[HSE03] PtPbBiO6 in P312 (remark: without LO-TO splitting): highest optical phonon frequency at Γ = 582 cm⁻¹
[SCAN] rubidium tetrabromopalladate(II) in I4/mmm, no. 139: V/N = 37.1 Å^3/atom